* CoSn3 (space group P21/m): DFT (r2SCAN) nearest neighbours (Co–Sn) 2.59 Å
* NbSc2MgN4 (space group P2/m): DFT (r2SCAN) nearest neighbours (Nb–N) 2.13 Å, nearest neighbours (Mg–N) 2.20 Å, nearest neighbours (Sc–N) 2.20 Å
* Ba3As2 (space group P-3m1): r2SCAN+rVV10 nearest neighbours (Ba–As) 3.27 Å
* GaAu4Cu (space group Cmmm): DFT (r2SCAN) nearest neighbours (Au–Ga) 2.68 Å, nearest neighbours (Cu–Au) 2.68 Å
* KGdSe2O8 (space group P-3m1): DFT (r2SCAN) nearest neighbours (Se–O) 1.61 Å, nearest neighbours (Gd–O) 2.27 Å, nearest neighbours (K–O) 2.93 Å
* LuFrF4 (space group C2/c): DFT (r2SCAN) nearest neighbours (Lu–F) 2.05 Å, nearest neighbours (Fr–F) 3.00 Å
* MnLi4SbO6 (space group C2): r2SCAN+U nearest neighbours (Mn–O) 1.92 Å, nearest neighbours (Sb–O) 1.97 Å, nearest neighbours (Li–O) 2.04 Å
* KTe2I8 (space group C2/m): r2SCAN+rVV10 nearest neighbours (Te–I) 2.80 Å, nearest neighbours (K–I) 3.86 Å
* KLaGeSe4 (space group P21): r2SCAN+rVV10 nearest neighbours (Ge–Se) 2.32 Å, nearest neighbours (La–Se) 3.03 Å, nearest neighbours (K–Se) 3.34 Å
* La2Pt2Bi (space group P4/mbm): r2SCAN+rVV10 nearest neighbours (Pt–Pt) 2.82 Å, nearest neighbours (La–Pt) 3.00 Å, nearest neighbours (Pt–Bi) 3.20 Å
* C9H14ClNO6 (space group C2/c): r2SCAN+rVV10 nearest neighbours (H–Cl) 2.10 Å
* MnTaTi (space group Imma): DFT (r2SCAN) nearest neighbours (Ta–Mn) 2.55 Å, nearest neighbours (Ti–Mn) 2.85 Å
* Cu5Pd4Ti (space group P-1): DFT (r2SCAN) nearest neighbours (Ti–Pd) 2.54 Å, nearest neighbours (Cu–Cu) 2.56 Å
* Ba3CaSe4 (space group P4/mmm): r2SCAN+rVV10 nearest neighbours (Ca–Se) 3.04 Å, nearest neighbours (Ba–Se) 3.14 Å
* Pb5O8S (space group P2_1/c): DFT (r2SCAN) nearest neighbours (S–O) 1.47 Å, nearest neighbours (Pb–O) 2.19 Å
* UPa2K2Te6 (space group C2/m): r2SCAN+rVV10 nearest neighbours (Pa–Te) 3.10 Å, nearest neighbours (U–Te) 3.14 Å, nearest neighbours (K–Te) 3.47 Å
* Mn4MoNb (space group F-43m): DFT (r2SCAN) nearest neighbours (Mn–Mn) 2.47 Å, nearest neighbours (Mo–Mn) 2.90 Å, nearest neighbours (Nb–Mn) 2.90 Å
* MoNpBa2O6 (space group I4/m): r2SCAN+U nearest neighbours (Mo–O) 2.12 Å, nearest neighbours (Np–O) 2.12 Å, nearest neighbours (Ba–O) 2.85 Å
* Tb3FeB7 (space group Cmcm): DFT (r2SCAN) nearest neighbours (B–B) 1.70 Å, nearest neighbours (Fe–B) 2.26 Å, nearest neighbours (Tb–B) 2.62 Å
* K2Mn3(HPO3)4 (space group R-3m): r2SCAN+U nearest neighbours (H–P) 1.40 Å, nearest neighbours (P–O) 1.53 Å, nearest neighbours (Mn–O) 2.12 Å, nearest neighbours (K–O) 2.86 Å
* Li4MnV3P4O16 (space group Pm): r2SCAN+U nearest neighbours (P–O) 1.52 Å, nearest neighbours (Li–O) 2.09 Å, nearest neighbours (V–O) 2.12 Å, nearest neighbours (Mn–O) 2.13 Å
* Eu2TlBr6 (space group P-31m): r2SCAN+rVV10 nearest neighbours (Eu–Br) 2.92 Å, nearest neighbours (Tl–Br) 3.27 Å
* C16H14N2O2 (space group P-1): r2SCAN+rVV10 nearest neighbours (H–O) 1.01 Å, nearest neighbours (C–H) 1.08 Å, nearest neighbours (C–N) 1.29 Å, nearest neighbours (C–O) 1.34 Å, nearest neighbours (C–C) 1.38 Å
* Al2Cu4Mg3 (space group C2/m): DFT (r2SCAN) nearest neighbours (Cu–Al) 2.42 Å, nearest neighbours (Cu–Cu) 2.44 Å, nearest neighbours (Mg–Cu) 2.62 Å
* Y2CoS (space group Cmcm): DFT (r2SCAN) nearest neighbours (Co–Co) 2.24 Å, nearest neighbours (Y–S) 2.73 Å
* LiCa2InCl6 (space group R3): r2SCAN+rVV10 nearest neighbours (Li–Cl) 2.65 Å, nearest neighbours (Ca–Cl) 2.70 Å, nearest neighbours (In–Cl) 3.00 Å
* KIO2Cl2 (space group Cmcm): r2SCAN+rVV10 nearest neighbours (I–O) 1.78 Å, nearest neighbours (I–Cl) 2.55 Å, nearest neighbours (K–O) 2.63 Å
* Sc2Ge (space group Pnma): DFT (r2SCAN) nearest neighbours (Sc–Ge) 2.80 Å
* AlAg4 (space group P2_13): DFT (r2SCAN) nearest neighbours (Ag–Al) 2.61 Å
* TiZrS4 (space group C2/m): r2SCAN+rVV10 nearest neighbours (Ti–S) 2.44 Å, nearest neighbours (Zr–S) 2.54 Å
* Rh3PtGa2 (space group Pmc21): DFT (r2SCAN) nearest neighbours (Rh–Ga) 2.52 Å, nearest neighbours (Pt–Ga) 2.57 Å
* NaLiCdTe2 (space group P3m1): r2SCAN+rVV10 nearest neighbours (Li–Te) 2.78 Å, nearest neighbours (Cd–Te) 2.79 Å, nearest neighbours (Na–Te) 3.15 Å